{"compound": "AlN", "space_group": "P63mc", "system": "(10-10) surface, wurtzite structure, 18.8 Å slab, relaxed in the 1×1 cell, cut between atomic planes 1.79 Å apart, with Al and N outermost on both sides", "method": "DFT (r2SCAN)", "remark": "may be a surface state", "energy to raise an electron from the highest filled state to the vacuum level [eV]": 6.00}
{"compound": "NaCl (110) surface", "space_group": "Fm-3m", "system": "slab: 15.8 Å, cut: stepped, 2D cell: 5.60 Å × 7.92 Å", "method": "DFT (r2SCAN)", "remark": "may be a surface state", "energy to raise an electron from the highest filled state to the vacuum level [eV]": 6.92}
{"compound": "Si", "space_group": "Fd-3m", "system": "cleavage through a sheet of P on Si sites in the (100) plane, 1.69 P per nm² or 1 per 4 primitive cells of the plane, neutral cell, cut between atomic planes 1.36 Å apart, with P on the relaxed surface after cleaving", "method": "DFT (r2SCAN)", "remark": "may be a surface state", "vacuum-referenced binding energy of the highest occupied state of the P-bearing face [eV]": 5.20}
{"compound": "ZnS (110) surface", "space_group": "F-43m", "system": "relaxed 1×1 slab, Zn–S-terminated on both sides, thickness 19.1 Å, interlayer spacing 1.91 Å at the cleavage plane", "method": "DFT (r2SCAN)", "remark": "may be a surface state", "energy to raise an electron from the highest filled state to the vacuum level [eV]": 6.32}
{"compound": "LiF (110) surface", "space_group": "Fm-3m", "system": "slab: 15.5 Å, cut: stepped, 2D cell: 3.99 Å × 5.64 Å", "method": "DFT (r2SCAN)", "remark": "may be a surface state", "energy to raise an electron from the highest filled state to the vacuum level [eV]": 8.07}
{"compound": "MgO (211) surface", "space_group": "Fm-3m", "system": "slab: 15.4 Å, cut: stepped, 2D cell: 5.93 Å × 7.27 Å", "method": "DFT (r2SCAN)", "remark": "may be a surface state", "energy to raise an electron from the highest filled state to the vacuum level [eV]": 4.48}
{"compound": "MoS2", "space_group": "P63/mmc", "system": "(0001) surface, 2H polytype, 24.9 Å slab, relaxed in the 1×1 cell, cut between atomic planes 3.10 Å apart, with S outermost on both sides", "method": "r2SCAN+rVV10", "remark": "may be a surface state", "energy to raise an electron from the highest filled state to the vacuum level [eV]": 5.55}